Computed values

Compound; System; Theory; Remark; Relative energy with respect to the wurtzite phase [meV per formula unit]
NaCl-type Al0.75Sc0.25N with magnesium substituting for 2.08% of the cations and oxygen for 2.08% of the anions; cell and ions relaxed to zero stress, single Al35Sc12MgN47O SQS cell; r2SCAN+rVV10; this method missed its lab check; 148.1
Sc-doped rocksalt GaN with 16.7% of the cation sites substituted; cell and ions relaxed to zero stress, single Ga40Sc8N48 SQS cell; r2SCAN+rVV10; this method missed its lab check; 593.4
cubic zinc-blende AlN with 25% of the cations substituted by Mg and 25% by Si; cell and ions relaxed to zero stress, single Al24Mg12Si12N48 SQS cell; r2SCAN+rVV10; not checked against measurements; 52.9
h-BN-like bulk AlN (layers kept flat) with 41.7 cat.% Sc overall and alternating Sc-containing and Sc-free basal planes; Al28Sc20N48 cell at its equilibrium lattice parameters; r²SCAN; not checked against measurements; 90.6
zinc blende Al0.75Sc0.25N with La on 16.7% of the cation sites; stress-free, one quasi-random Al28Sc12La8N48 cell; GGA-PBEsol; not checked against measurements; 77.5
ZB AlN containing 4.17% indium (cation basis); cell and ions relaxed to zero stress, single Al46In2N48 SQS cell; GGA-PBEsol; not checked against measurements; 40.0
cubic zinc-blende Al0.75Sc0.25N with 2.08% of the cations substituted by Ca and 2.08% by Zr; cell and ions relaxed to zero stress, single Al34Sc12ZrCaN48 SQS cell; r²SCAN; not checked against measurements; 115.4
Li-B co-doped h-BN-like ZnO (16.7% Li, 16.7% B of cation sites), constrained to be planar; cell and ions relaxed to zero stress, single Zn32Li8B8O48 SQS cell; r2SCAN+rVV10; not checked against measurements; 133.9
Mg-Nb co-doped h-BN-like GaN (16.7% Mg, 8.33% Nb of cation sites), constrained to be planar; cell and ions relaxed to zero stress, single Ga36Mg8Nb4N48 SQS cell; r²SCAN; not checked against measurements; 326.1
cubic zinc-blende GaN with 16.7% of the cations substituted by Ca and 16.7% by Ti; cell and ions relaxed to zero stress, single Ga32Ca8Ti8N48 SQS cell; GGA-PBEsol; not checked against measurements; 39.6
Sc-doped GaN in the planar-constrained layered hexagonal phase (33.3% cation substitution, dopants sequentially filling neighboring (0001) planes); Ga32Sc16N48 cell at its equilibrium lattice parameters; GGA-PBEsol; not checked against measurements; 209.1
GaN held in the flat h-BN-type structure with 41.7% cation substitution by scandium arranged as complete [0001] columns; Ga28Sc20N48 cell at its equilibrium lattice parameters; r²SCAN; not checked against measurements; 158.3
layered hexagonal polymorph of Al0.67Sc0.33N (kept unbuckled) with zinc on 18.8% of the metal sites and 6.25% of the nitrogen sites vacant for charge balance; cell and ions relaxed to zero stress, single Al23Sc16Zn9N45 SQS cell; r2SCAN+rVV10; not checked against measurements; 20.5
zinc blende AlN with Cr on 16.7% of the cation sites; stress-free, one quasi-random Al40Cr8N48 cell; r2SCAN+rVV10; not checked against measurements; 25.6
Ca-Si co-doped h-BN-like AlN (25% Ca, 25% Si of cation sites), constrained to be planar; cell and ions relaxed to zero stress, single Al24Ca12Si12N48 SQS cell; GGA-PBEsol; not checked against measurements; 270.5
rock-salt ZnO with 4.17% Sc substitution and 2.08% compensating cation vacancies (both per cation site); cell and ions relaxed to zero stress, single Zn45Sc2O48 SQS cell; HSE06 on r2SCAN+rVV10 geometries; the same calculation in r2SCAN+rVV10 missed its lab check; 206.2
ZB Al0.67Sc0.33N containing 2.08% yttrium (cation basis); cell and ions relaxed to zero stress, single Al31Sc16YN48 SQS cell; HSE06 on r2SCAN+rVV10 geometries; not checked against measurements; 114.9
rs-AlN with 4.17 cation% Mg and 4.17 cation% Sn; cell and ions relaxed to zero stress, single Al44Mg2Sn2N48 SQS cell; r²SCAN; the same calculation in r2SCAN+rVV10 missed its lab check; 359.5
ZB AlN containing 66.7% gallium (cation basis); cell and ions relaxed to zero stress, single Ga32Al16N48 SQS cell; GGA-PBEsol; not checked against measurements; 17.8
zinc blende Ga0.75Sc0.25N with Al on 16.7% of the cation sites; stress-free, one quasi-random Ga28Sc12Al8N48 cell; r²SCAN; not checked against measurements; 54.7
zincblende GaN containing substitutional Mg (2.08 at.%, cation basis) and O (2.08 at.%, anion basis); cell and ions relaxed to zero stress, single Ga47MgN47O SQS cell; r2SCAN+rVV10; not checked against measurements; 15.4
AlN held in the flat h-BN-type structure with 16.7% cation substitution by indium arranged as complete [0001] columns; Al40In8N48 cell at its equilibrium lattice parameters; HSE06 on r2SCAN+rVV10 geometries; not checked against measurements; 329.3
rs-AlN with 4.17 cation% Mg and 4.17 cation% Zr; cell and ions relaxed to zero stress, single Al44Mg2Zr2N48 SQS cell; GGA-PBEsol; the same calculation in r2SCAN+rVV10 missed its lab check; 181.5
rock-salt GaN with 6.25% Ge substitution and 2.08% compensating cation vacancies (both per cation site); cell and ions relaxed to zero stress, single Ga44Ge3N48 SQS cell; DFT-LDA; the same calculation in r2SCAN+rVV10 missed its lab check; 805.1
zinc blende ZnO with Ca on 50% of the cation sites; stress-free, one quasi-random Zn24Ca24O48 cell; r²SCAN; not checked against measurements; 79.1
Er-doped rocksalt GaN with 8.33% of the cation sites substituted; cell and ions relaxed to zero stress, single Ga44Er4N48 SQS cell; r²SCAN; the same calculation in r2SCAN+rVV10 missed its lab check; 805.6
layered hexagonal (held flat) GaN with Ca on 4.17% of the cation sites and Ta on 2.08% of the cation sites; stress-free, one quasi-random Ga45Ca2TaN48 cell; GGA-PBEsol; not checked against measurements; 402.6
cubic zinc-blende GaN with 12.5% of the cations substituted by Ca and 12.5% by Hf; cell and ions relaxed to zero stress, single Ga36Ca6Hf6N48 SQS cell; r²SCAN; not checked against measurements; 36.7
zb-Al0.67Sc0.33N:Si with Si on 18.8% of cation sites and compensating cation vacancies on 6.25%; cell and ions relaxed to zero stress, single Al20Sc16Si9N48 SQS cell; r²SCAN; not checked against measurements; 90.1
rock salt Al0.67Sc0.33N with Lu on 2.08% of the cation sites; stress-free, one quasi-random Al31Sc16LuN48 cell; HSE06 on r2SCAN+rVV10 geometries; the same calculation in r2SCAN+rVV10 missed its lab check; 112.4
Lu-doped rocksalt Al0.75Sc0.25N with 4.17% of the cation sites substituted; cell and ions relaxed to zero stress, single Al34Sc12Lu2N48 SQS cell; DFT-LDA; the same calculation in r2SCAN+rVV10 missed its lab check; 68.3
ZB Al0.67Sc0.33N containing 4.17% yttrium (cation basis); cell and ions relaxed to zero stress, single Al30Sc16Y2N48 SQS cell; r²SCAN; not checked against measurements; 121.7